DFT results

Task: estimate the HISS result for a vacancy–Ca defect pair (V_Ga–Ca_Ga) in beta-Ga2O3 (space group C2/m, no. 12) (on the Ga site with 4 O neighbours at a mean 1.84 Å and the Ga site with 6 O neighbours at a mean 2.00 Å, net spin 2 μB at charge +2 and 1 μB at charge +1, in a metastable form at charge +2 and +1) (remark: one charge is never the lowest (negative U); the same atoms are lower as another defect; may be a broken-symmetry spin state; the carrier's state changes on the way, so the curve is extrapolated; the carrier changes its orbital on the way; such barriers missed their lab check, and real ones can be far lower).
Answer: non-radiative electron-capture barrier by Marcus theory, starting from charge state +2 2.26 eV